| crystal | system | method | remark | electric quadrupole interaction constant C_Q(⁶⁷Zn) [MHz] |
|---|---|---|---|---|
| amorphous InGaZnO4 (cooled at 270 K/ps) | Zn atom (bonded to 4 O; 3.54 Å from the defect) at an O vacancy holding two H (charge 0; as two H on metals; the missing O was bonded to 2 In and 1 Ga; nearest metals Ga at 1.8 Å, In at 2.3 Å, Zn at 2.8 Å, In at 2.9 Å and Zn at 3.5 Å) | HSE06 on r2SCAN geometries | such values missed their lab check; a learned potential made the glass; includes a lasting rearrangement of the glass | -9.6 |